Ta2Mo3 [P4/mmm], (110) surface, 6.7 Å film
functional: EAM (force field)
surface energy: 2.15 J m⁻²

Ti3Nb3Ge2Si [P-62m], (10-10) facet, 11.8 Å thick film
functional: PET-OMAD-S (machine-learned potential)
surface energy: 2.26 J m⁻²

Ba-Sr-Pd compound BaSr2Pd2 [Cmc21], (100) facet, 6.7 Å thick film
functional: GGA-PBEsol
surface energy: 0.64 J m⁻²

Ta-Mo compound Ta5Mo [Cmmm], (010) facet, 13.8 Å thick film
functional: GGA-PBEsol
surface energy: 2.71 J m⁻²